First-principles data

Crystal, Space group, System, Theory, Result
ordered Sn0.5Ge0.5Se, "Pmn2_1, orthorhombic", "Br substitutional on Se (BrSe) (next to 3 Ge), substituted fraction x = 1/16", rVV10, lattice constant a 4.091 Å; lattice constant b 11.56 Å; lattice constant c 4.563 Å; mean distance from the doped site to its 3 nearest neighbours 2.992 Å; change in volume per atom 0.087 %
Al3 As1 N1 P1, "Imm2, orthorhombic", "Ge substitutional on Al (GeAl) (site 1 of 3), substituted fraction x = 1/15", r2SCAN meta-GGA, lattice constant a 3.653 Å; lattice constant b 3.663 Å; lattice constant c 15.34 Å; mean distance from the doped site to its 4 nearest neighbours 2.350 Å; change in volume per atom 0.223 %
ordered Tl2CTe0.5Se0.5, "R3m, rhombohedral", -, GGA-PBEsol, lattice constant a 4.036 Å; lattice constant c 86.25 Å; density 8.582 g/cm³; mean distance to the nearest neighbour 2.410 Å; mean distance from Se to its 4 nearest neighbours 2.783 Å
ordered Sn0.25Si0.75, "P2/m, monoclinic", "P substitutional on Si (PSi) (next to 2 Si and 2 Sn), 8.33% P substitution", r2SCAN meta-GGA, lattice constant a 5.605 Å; lattice constant b 4.030 Å; lattice constant c 8.177 Å; mean distance from the doped site to its 4 nearest neighbours 2.478 Å; change in volume per atom -0.921 %
Al1 Ga1 N1 P1, "P3m1, trigonal", "O substitutional on N (ON) (next to 4 Ga), 25% O doping, +0.8% biaxial strain in the (0001) plane", GGA-PBE, lattice constant a 3.548 Å; lattice constant c 11.67 Å; mean distance from the doped site to its 4 nearest neighbours 2.101 Å; change in volume per atom 0.122 %
Pb3 S2 Se1, "P-3m1, trigonal", -, GGA-PBE, lattice constant a 4.291 Å; lattice constant c 10.51 Å; density 7.577 g/cm³; mean distance to the nearest neighbour 3.021 Å; shortest distance between two atoms 3.008 Å
AgCuNiAl, F-43m, "Ge substituting for Al, 1 in 8", GGA-PBE, lattice constant a 6.023 Å; mean distance from the doped site to its 8 nearest neighbours 2.588 Å; change in volume per atom 0.388 %
ordered In0.25Ga0.5Al0.25Sb, "P3m1, trigonal", "Ge substitutional on Sb (GeSb) (next to 3 Al and 1 Ga), substituted fraction x = 1/16", GGA-PBE, lattice constant a 4.428 Å; lattice constant c 14.69 Å; mean distance from the doped site to its 4 nearest neighbours 2.520 Å; change in volume per atom -1.579 %
As1 Eu1 P1 Zn2, "P3m1, trigonal", -, GGA-PBEsol, lattice constant a 4.096 Å; lattice constant c 6.805 Å; density 6.527 g/cm³; mean distance to the nearest neighbour 2.558 Å; shortest distance between two atoms 2.448 Å
cadmium tin antimonide (CdSnSb2), "R3m, rhombohedral", "S substitutional on Sb (SSb) (next to 1 Cd and 3 Sn), substituted fraction x = 1/14", GGA-PBEsol, lattice constant a 4.623 Å; lattice constant c 21.94 Å; mean distance from the doped site to its 4 nearest neighbours 2.729 Å; change in volume per atom -1.440 %
Ag, -, "film, in (001) orientation,, around 10 Å in thickness", GGA-PBE, lattice constant a 2.933 Å; mean distance to the nearest neighbour 2.910 Å; height between the outermost atoms 8.219 Å
manganese sulfide (MnS), "R-3m, rhombohedral", "Se substitutional on S (SeS), substituted fraction x = 1/14", GGA-PBEsol, lattice constant a 3.585 Å; lattice constant c 8.684 Å; mean distance from the doped site to its 6 nearest neighbours 2.625 Å; change in volume per atom 1.000 %
ordered Ge0.5SiSn0.5C, "P3m1, trigonal", -, r2SCAN meta-GGA, lattice constant a 3.502 Å; lattice constant c 17.61 Å
Hf1 S1 Se1, "Cm, monoclinic", -, r2SCAN+D3(BJ), lattice constant a 13.73 Å; lattice constant b 3.684 Å; lattice constant c 8.811 Å; density 6.735 g/cm³; mean distance to the nearest neighbour 2.571 Å; β of the conventional cell 106.0 °
ordered Zr0.5Ti0.5GeSi, "C2, monoclinic", -, GGA-PBEsol, lattice constant a 5.013 Å; lattice constant b 8.579 Å; lattice constant c 5.085 Å; density 5.941 g/cm³; mean distance to the nearest neighbour 2.630 Å; β of the conventional cell 119.5 °
ordered In0.5Ga0.5P0.5As0.5, "Cm, monoclinic", -, GGA-PBE, lattice constant a 15.33 Å; lattice constant b 4.109 Å; lattice constant c 7.165 Å; density 4.823 g/cm³; mean distance to the nearest neighbour 2.488 Å; β of the conventional cell 117.6 °